First-principles data

Within r2SCAN, Ta3NbV2N6 (space group P-6) is found to have a DOS near E_F (about ±0.4 eV) of 0.227 states/eV per atom.

Within PET-OMat-S+D3(BJ) (machine-learned potential), Si3GeTe4I4 (space group P1) ((010) biaxial strain, ε = -2.25%) is found to have a frequency of the lowest Γ-point optical mode (negative values denote imaginary frequencies) of 34.04 1/cm.

Within HSE06, KLi2Sb (space group R-3m) is found to have a calculated bandgap energy of 1.18 eV.

Within PBEsol, hcp Ir (space group P63/mmc) (+1.2% biaxial strain in the (11-20) plane) is found to have a DOS near E_F (about ±0.2 eV) of 1.183 states/eV per atom, a Fermi-surface average of v_F of 5.327 10⁵ m/s, a strain energy of 9.134 meV/atom and an avg. in-plane stress (+ = tension) of 8.437 GPa.

Within EV93, Fe2ZnGaAl2 (space group Amm2) is found to have a calculated bandgap energy of 0.00 eV.

Within r²SCAN+SOC, NbAg4 (space group I4/m) is found to have an E_f of 0.33 eV per atom.

Within HSE06, Cu3AsS4 (space group P-43m) ((001) biaxial strain, ε = +2.4%) (remark: doubtful) is found to have a calculated bandgap energy of 0.34 eV. Experiment gives unstrained Cu3AsS4 (phase not stated) a band gap of 1.24 eV (298 K).

Within TM, W2Ti2S7Se (space group P3m1) is found to have a DOS near E_F (about ±0.4 eV) of 0.262 states/eV per atom.

Within PBEsol, BaPt4Cd (space group F-43m) (+2% biaxial strain in the (001) plane) is found to have a frequency of the lowest Γ-point optical mode (negative values denote imaginary frequencies) of 55.59 1/cm.

Within LDA, In3Ga4P4As3 (space group R3m) is found to have a mean atomic volume of 23.2 A^3/atom.

Within BEEF-vdW, TiCoGe (space group P63/mmc) (remark: without LO-TO splitting) is found to have a highest Γ-point phonon frequency of 339 1/cm.

ZnCd3SSe2Te (space group Cm) was studied in HSE06, where its lattice parameter a equals 14.26 Å, its b-axis lattice constant equals 4.270 Å, its lattice constant c equals 7.457 Å, its crystal density equals 5.356 g/cm3, its average nearest-neighbor distance equals 2.555 Å and its lattice angle β of the conventional cell equals 100.4 degrees.

Within r2SCAN, In4LiI5 (space group R-3m) (remark: without LO-TO splitting) is found to have a highest Γ-point phonon frequency of 207 1/cm.

Hf2ZrGa3Al6 (space group Fmmm) was studied in PET-MAD-S 1.6 (machine-learned potential) (remark: without LO-TO splitting), where its highest Γ-point phonon frequency equals 313 1/cm.

Within r²SCAN+SOC, Sr2Ru2NiIrAs4 (space group C222) is found to have a mean atomic volume of 19.7 A^3/atom.

ordered Mg0.5Hg0.5S (space group P3m1) ([1-100] axis strained uniaxially by +1.5%) was studied in PET-OMAD-S (machine-learned potential), where its strain energy equals 0.746 meV/atom and its uniaxial stress (tension positive) equals 0.670 GPa.

Within MACE-MPA-0 (machine-learned potential), Ag2LaYSe4 (space group P2/m) (remark: without LO-TO splitting) is found to have a highest Γ-point phonon frequency of 174 1/cm.

Within PET-MAD-S 1.6 (machine-learned potential), Zr6Si2P (space group P-62m) is found to have an E_f of -0.91 eV per atom.

RhIn2 (space group Cmc21) was studied in PBEsol, where its E_f equals -0.27 eV per atom.

Ir4Cd4AlB (space group C2/m) (on the lattice of Ir4In4AlB) was studied in PBEsol, where its frequency of the lowest Γ-point optical mode (negative values denote imaginary frequencies) equals 65.06 1/cm.

Within PBEsol, Pb3CdTe4 (space group Pmmm) ((001) biaxial strain, ε = +1%) is found to have a mean atomic volume of 32.3 A^3/atom.

scandium digermanide (space group Cmcm) ((001) in-plane biaxial strain of +2%, no out-of-plane cell relaxation) was studied in HSE12s, where its frequency of the lowest Γ-point optical mode (negative values denote imaginary frequencies) equals 80.69 1/cm.

Within PET-OMAD-S (machine-learned potential), γ-molybdenum monocarbide (space group P-6m2) ((0001) biaxial strain, ε = -2%) is found to have a mean atomic volume of 9.9 A^3/atom.

TiVW2 (space group P4/mmm) was studied in SevenNet-l3i5 (machine-learned potential), where its c44 equals 51.77 GPa, its ν_H equals 0.389, its longitudinal wave velocity of the polycrystalline aggregate equals 4.644 km s⁻¹, its transverse wave speed c_T in a polycrystalline solid equals 1.976 km s⁻¹ and its Debye temperature from elastic wave velocities equals 266.8 K.

barium disilicide (space group P6/mmm) was studied in LDA, where its DOS near E_F (about ±0.2 eV) equals 0.560 states/eV per atom and its Fermi-surface average of v_F equals 5.504 10⁵ m/s.

Within HSE06, Ba3SrZn2P2Sb2 (space group Pm) is found to have a frequency of the lowest Γ-point optical mode (negative values denote imaginary frequencies) of 45.71 1/cm.

Within optB88-vdW, La2Co8AlGa (space group Immm) is found to have a magnetic moment per atom of 0.71 μB per atom.

Within PET-OMat-S (machine-learned potential), TiNb (space group Imma) is found to have a mean atomic volume of 17.7 A^3/atom.

Within r2SCAN, CuInAl3GaO8 (space group R3m) is found to have a mean atomic volume of 10.1 A^3/atom.

La4N2S3 (space group C2/c) ([010] axis strained uniaxially by -3%) was studied in PET-MAD-S 1.6 (machine-learned potential), where its strain energy equals 7.009 meV/atom and its uniaxial stress (tension positive) equals -3.087 GPa.

Ba2ZnO2BrCl (space group Cm) was studied in TPSS (remark: doubtful: it includes the strain energy of another functional's geometry), where its E_f equals -2.28 eV per atom.

Within PBEsol, Zr4N2TeSe (space group P-6m2) (remark: without LO-TO splitting) is found to have a highest Γ-point phonon frequency of 509 1/cm.